{"compound": "ScNiPt₂", "space_group": "P4/mmm, #123", "method": "r2SCAN meta-GGA", "density [g/cm³]": 13.90, "energy above competing phases [meV/atom]": -24, "cohesive energy [eV/atom]": 5.95, "states at Fermi level [per eV per atom]": 0.51}
{"compound": "YGe₂N₃", "space_group": "P6₃22, #182", "method": "r2SCAN meta-GGA", "magnetic moment [μB/atom]": 0.00}